Simulation summary

Compound & Symmetry & Functional & Result \\
\hline
Nb3CrC3 & R3m & MACE-MPA-0 (machine-learned potential) & lowest Γ-point phonon frequency excluding acoustic modes (imaginary reported as negative) 117.6 cm^-1 \\
NbTi6Mo & P4/mmm & SevenNet-l3i5 (machine-learned potential) & volume per atom 17 Å^3/atom \\